Compound & Space group & Case & Theory & Remark & Surface energy σ [J m⁻²] \\
\hline
Sn6As2P3S & Cmmm & (100) surface & r²SCAN & - & 0.35 \\
cubic BAs & F4̄3m, #216 & (211) surface & r²SCAN & may be polar & 1.91 \\
rock-salt SnSe & Fm3̄m, #225 & (100) surface & r2SCAN+rVV10 & - & 0.34 \\
cubic Sn₄P₃S & Pm3̄m, #221 & (111) surface & r²SCAN & - & 0.39 \\
cubic BiSnNb₆ & Pm3̄, #200 & (201) surface & PBEsol & - & 2.08 \\
rock-salt SnP & Fm-3m & (100) surface & r²SCAN & - & 0.47 \\
cubic AlNb₁₂Ge₂Te & Fm3̄, #202 & (311) surface & PBEsol & - & 2.15 \\
orthorhombic NiScSi₂ & Cmcm, #63 & (111) surface, treated as non-magnetic & r²SCAN & - & 1.59 \\
rhombohedral Sn₃CdP₈ & R3̄, #148 & (112̄0) surface & PBEsol & - & 0.56 \\
tetragonal Cd₂Mg₆Sr & P4/mmm, #123 & (001) surface & r²SCAN & - & 0.81 \\
cubic Sn₃AgP₄ & Pm3̄m, #221 & (100) surface & PBEsol & - & 0.51 \\
hexagonal CdCuSc & P6̄2m, #189 & (101̄1) surface & PBEsol & - & 1.41 \\